Computed values

- Hg6S2Se3Te (P3m1), biaxially strained by +2% in the (0001) plane: r2SCAN volume 30.0 Å³ per atom
- ordered SnS1.5Se0.5 (Cm), biaxially strained by +1.5% in the (100) plane: MACE-MPA-0+D3(BJ) (machine-learned potential) volume 23.5 Å³ per atom
- Ca2TiSnO6 (Amm2): MACE-MPA-0 (machine-learned potential) volume 13.9 Å³ per atom
- Ce4AuZnCu2 (Pmmm): PBE volume 21.6 Å³ per atom